Calculated properties

OH-terminated α-cristobalite SiO2(101) with 4.9 single Si-OH groups per nm², band of the Si-O stretch of OH bonded to Si (mixed with the motion of the slab's own bonds; bend of OH bonded to Si; 2 modes per cell) at the reacting site before the step O-SiMe3* + InMe3 → O-InMe2* + SiMe4 (earlier: SiMe3(NMe2) binds at O-H and loses NMe2 as HNMe2), cell area 1.6 nm² by rev-vdW-DF2 (remark: such values missed their lab check in r2SCAN+rVV10) => harmonic wavenumber (intensity-weighted mean) 948 cm-1